* Ga$_3$B$_2$NP$_4$ (space group R3m), +6.75% shear strain between [0001] and [11-20]: r²SCAN elastic strain energy 15.03 meV atom⁻¹, shear stress 4.731 GPa